DFT results

crystal; symmetry; case; theory; result
lithium hexafluorotitanate (Li2TiF6); Fm-3m, cubic; -; SCAN; median energy of optical transitions 9.251 eV
KNaRb2Se2; P4mm, tetragonal; -; HSE06+BSE; median energy of optical transitions 4.072 eV
MgSn2S2Se; I4/mmm, tetragonal; -; HSE06+BSE; median energy of optical transitions 2.922 eV
NaNbO3; P4mm; -; SCAN; median energy of optical transitions 5.777 eV
GaSb2O4Br; P4/mmm, tetragonal; with the lattice vectors of InSb2O4Br; r²SCAN+D4; median energy of optical transitions 5.890 eV
Rb2KIrO6; Fm-3m, cubic; -; GGA-PBEsol; "median energy of optical transitions 1.851 eV; ν_VRH 0.315; polycrystalline longitudinal elastic wave velocity vl 3.641 km s⁻¹; polycrystalline transverse sound velocity 1.893 km s⁻¹; ΘD (elastic) 244.2 K"
Na2TiTeO6; Fm-3m, cubic; -; mBEEF; median energy of optical transitions 6.667 eV
RbNa2CuSe2; I4mm, tetragonal; -; r²SCAN; median energy of optical transitions 5.697 eV
YSeCl; F-43m, cubic; -; r²SCAN; median energy of optical transitions 5.967 eV
YAgF4; P4/mmm, tetragonal; with the lattice vectors of LaAgF4; TASK; median energy of optical transitions 12.95 eV
Na2PbOTe; P4/mmm; -; r²SCAN+D3(BJ); median energy of optical transitions 2.490 eV
LiSrP; P63/mmc, hexagonal; with the lattice vectors of LiSrAs; r²SCAN; median energy of optical transitions 4.129 eV
Sc3RbCu2O6; C2/m, monoclinic; -; AK13; median energy of optical transitions 7.083 eV
Sn6SiO8; F-43m, cubic; -; HSE06+BSE; median energy of optical transitions 5.005 eV
Rb2NaIrO6; Fm-3m, cubic; -; mBJ; median energy of optical transitions 2.256 eV
CaBiO2I; I4mm, tetragonal; -; mBJ; median energy of optical transitions 6.837 eV
K2Na2SSe; P4mm, tetragonal; -; r²SCAN; median energy of optical transitions 6.343 eV
Li2SrPbAs2; P-3m1; on the lattice of Li2SrPbSb2; TASK; median energy of optical transitions 2.914 eV
Sr3Lu2O5Te; P4/mmm, tetragonal; -; r²SCAN+rVV10; median energy of optical transitions 6.753 eV
Pb6SiO8; F-43m, cubic; with the lattice vectors of Sn6SiO8; MS1; median energy of optical transitions 5.356 eV
SrHgF4; P4/mmm, tetragonal; -; AK13; median energy of optical transitions 12.81 eV
beryllium telluride (BeTe); P42/mnm, tetragonal; -; G0W0+BSE; median energy of optical transitions 5.435 eV
KBaSb; P4/nmm, tetragonal; -; mBJ; median energy of optical transitions 3.698 eV
RbLi2OCl; P4/mmm; -; RS-DDH; median energy of optical transitions 12.24 eV